Computed values

When ZnO (wurtzite, P63mc) is measured, the hole mass is 0.59 m_e (single value).
Q: What does PBEsol give for rock-salt ZnO (Fm-3m) (remark: doubtful)?
A: The hole mass (harmonic mean over directions) is 0.789 m_e.

Task: estimate the HLE17 result for C2H6Hg (P21/c) (shear strain of +1.12% between the [001] and [010] directions) (remark: doubtful).
Answer: hole mass (harmonic mean over directions) 3.204 m_e

Q: What does PBEsol give for B5AlN4P2 (R3)?
A: The hole mass (harmonic mean over directions) is 0.748 m_e.

Q: What does r2SCAN give for double perovskite LiLa2NbO6 (+1% axial strain along [001] at fixed cross-section) (remark: doubtful)?
A: The hole mass (harmonic mean over directions) is 2.615 m_e.